Simulation summary

thermal ALD of TiN on N/Ti-terminated TiN(100) from TiI4, then (CH3)2NNH2, doses: 10 Pa for 2 s then 100 Pa for 10 s, with 5 s purges
functional: a mean-field microkinetic model on rev-vdW-DF2 (worse than guessing on published processes)
remark: this model missed its lab check; the model lacks some of a nitride's states, so a lack of growth may be false; self-limited growth
net growth per cycle of nitrogen at a deposition temperature of 400 °C: 0.15 atoms/nm²
net growth per cycle of titanium at a deposition temperature of 400 °C: 0.15 atoms/nm²

thermal ALD of TaN on N-terminated ε-TaN(10-11) from Ta(CH3)3Cl2, then H2, then NH3, doses: 10 Pa for 2 s then 100 Pa for 10 s then 100 Pa for 10 s, with 5 s purges
functional: a mean-field microkinetic model on RPBE//rev-vdW-DF2 (worse than guessing on published processes)
remark: this model missed its lab check; the model lacks some of a nitride's states, so a lack of growth may be false; growth from the precursor alone may be false; the model has no sink for the precursor's carbon, so any that stays limits growth; no growth of TaN, with solid TaC favoured; that may be false, as this functional puts deposition too far uphill
net growth per cycle of nitrogen at a deposition temperature of 100 °C: 0.0061 atoms/nm²
net growth per cycle of tantalum at a deposition temperature of 100 °C: 0.00 atoms/nm²